formula & space group & case & functional & remark & ionization potential [eV] & observed \\
\hline
NaSnP & P63mc & (11-20) surface, 9.8 Å film & PBE & - & 3.81 & - \\
Sn2SbS2I3 & Cmc21 & sheet, 2 layers & rev-vdW-DF2 & - & 5.51 & - \\
Mg3Zn2HgO6 & C2 & (100)-oriented surface, film thickness 4.9 Å & PBEsol & - & 5.76 & - \\
cristobalite-type GeO2 & P41212 & (001)-oriented surface, film thickness 14.4 Å & PBE & - & 8.03 & - \\
InAlS3 & R-3 & (10-10)-oriented surface, film thickness 5.5 Å & LDA & - & 6.55 & - \\
Sb8Te7S5 & - & atomically thin sheet & r2SCAN & doubtful & 5.25 & - \\
AlSb & F-43m & (110) surface, 13.2 Å film & HSE06@PBE & - & 5.15 & ionisation energy 5.15 eV (single crystal, (110) face, photoelectric threshold) \\
Ga2AlAs3 & P3m1 & (11-20)-oriented surface, film thickness 6.0 Å & PBEsol & - & 5.15 & - \\
GaAl2PAs2 & P3m1 & (11-20) surface, 7.9 Å film & HSE06@PBE & - & 5.75 & - \\
Hg2SSe & P3m1 & (11-20) surface, 8.5 Å film & LDA & - & 5.75 & - \\
Hf3Se5S & - & atomically thin sheet & PBEsol & - & 5.58 & - \\
Y2ScInN4 & C2/m & (010) surface, 8.4 Å film & HSE03 & - & 3.76 & - \\
zinc-blende CdS & F-43m & (110)-oriented surface, film thickness 8.3 Å & PBE0@PBE & - & 7.03 & CdS (phase not stated): ionisation energy 6.7 eV (single crystal, (110) face, 1x1 surface) \\
PbGeSSe & Pmn21 & (100)-oriented surface, film thickness 6.1 Å & HSE06 & - & 4.64 & - \\
Sn2SSe & P21/m & atomically thin sheet, N = 2 layers & PBE0@PBE & - & 4.83 & - \\
wurtzite AlAs & P63mc & (10-10) surface, 6.9 Å film & LDA & - & 5.49 & AlAs (F-43m): ionisation energy 6 eV \\
open-framework Si (Si24) & Cmcm & (001)-oriented surface, slab thickness 19.1 Å, H-passivated & HSE06@PBE & - & 4.73 & - \\
HfZr2S6 & - & atomically thin sheet & PBE0@PBE & - & 7.34 & - \\
Al3PN2 & Cmc21 & (110)-oriented surface, film thickness 10.1 Å & LDA & - & 5.84 & - \\
Sb2Se2S & - & atomically thin sheet & PBEsol & doubtful & 5.60 & - \\
Cd2SeTe & P3m1 & (11-20)-oriented surface, film thickness 6.6 Å & LDA & - & 5.78 & - \\
Ga2TeSe & R3m & atomically thin sheet, N = 3 layers & r2SCAN+D3(BJ) & doubtful & 4.67 & - \\
LaSO & Cmce & (110)-oriented surface, film thickness 13.4 Å & rSCAN & - & 3.77 & - \\
4H-SnS2 & P63mc & atomically thin sheet, 1 layer thick & LDA & - & 6.89 & SnS2 (P-3m1): ionisation energy 6.44 eV (single crystal, 300 K, slight surface contamination, possible band bending, XPS) \\